Calculated properties

ωB97M-V//ωB97X-D3(BJ) gives the gas-phase fragmentation [IrS2]⁺ (rearranged structure) → [IrS]⁺ + S (remark: not checked against measurements; unsure, as CCSD(T) disagrees; a ground state's spin is unsure; spin-contaminated) a dissociation energy at 0 K of 4.09 eV.